DFT results

| Crystal | Case | Theory | Remark | Adsorbed-product state energy with respect to the isolated reactants [eV] |
|---|---|---|---|---|
| hydroxyl-covered (-111) face of monoclinic-phase HfO2 with 2.3 singly coordinated and 2.3 bridging OH species per nm² | reaction MoF6 → MoF5* + F*, supercell area of 1.31 nm² | HSE06-D3(BJ)//r2SCAN+rVV10 | not checked against measurements; other bonds change too | -2.23 |